Calculated properties

According to HSE06, a copper–barium defect pair (Cuᵢ–Ba_{Hf}) in monoclinic HfO₂ (space group P2₁/c) (charge +1, spin 1, about C1 symmetry, nucleus: O with 1 Cu at 1.93 Å and 3 Hf at 2.12 to 2.19 Å, 1.93 Å from the atom with the most spin) has a ¹⁷O A-tensor eigenvalue of smallest magnitude of -8.50 MHz, an intermediate-magnitude principal value of the ¹⁷O hyperfine tensor of -8.55 MHz, a largest-magnitude principal value of the ¹⁷O hyperfine tensor of -35.2 MHz and a core-polarisation term of the isotropic ¹⁷O HFCC of 7.12 MHz.